Calculated properties

Within HSE06 + spin-orbit coupling, holes in Bi2Te2O7 (C2/m) is found to have a S (600 K, doping 1e+18 cm⁻³) of 712 μV K⁻¹, a S (600 K, doping 1e+19 cm⁻³) of 513 μV K⁻¹, a S (600 K, doping 1e+20 cm⁻³) of 315 μV K⁻¹ and a S (600 K, doping 1e+21 cm⁻³) of 122 μV K⁻¹.
Within r2SCAN + spin-orbit coupling, electrons in Ba3W2O9 (R-3c) (remark: The electrons are so heavy that they may hop rather than move in bands, which the calculation assumes) is found to have a S (600 K, doping 1e+18 cm⁻³) of -774 μV K⁻¹, a S (600 K, doping 1e+19 cm⁻³) of -576 μV K⁻¹, a S (600 K, doping 1e+20 cm⁻³) of -377 μV K⁻¹ and a S (600 K, doping 1e+21 cm⁻³) of -176 μV K⁻¹.
Within r2SCAN + spin-orbit coupling, free carriers (electrons) in GeAsSe (Pnna, No. 52) is found to have a S (600 K, doping 1e+18 cm⁻³) of -648 μV K⁻¹, a S (600 K, doping 1e+19 cm⁻³) of -450 μV K⁻¹, a S (600 K, doping 1e+20 cm⁻³) of -260 μV K⁻¹ and a S (600 K, doping 1e+21 cm⁻³) of -95 μV K⁻¹.
Free carriers (electrons) in TaLi<sub>3</sub>O<sub>4</sub> (P2/c, No. 13) was studied in HSE06 + spin-orbit coupling, where its S (600 K, doping 1e+18 cm⁻³) equals -774 μV K⁻¹, its S (600 K, doping 1e+19 cm⁻³) equals -576 μV K⁻¹, its S (600 K, doping 1e+20 cm⁻³) equals -378 μV K⁻¹ and its S (600 K, doping 1e+21 cm⁻³) equals -182 μV K⁻¹.